First-principles data

Compound; Case; Functional; Remark; Isotropic hyperfine parameter a(⁶⁹Ga) [MHz]; b(⁶⁹Ga) (axial hf term, A∥ = a + 2b) [MHz]
wurtzite gallium nitride; nearest-neighbor Zn_Ga–F_i pair, charge -1, spin 1/2, about Cs symmetry, nucleus: Ga with 4 N at 1.94 to 1.95 Å, 4.14 Å from the atom with the most spin, mean of 2 alike; r2SCAN on HSE06 geometries; "the isotropic part lacks core polarization; in a test radical the isotropic part was over 25% off the all-electron value"; -4.37; 1.76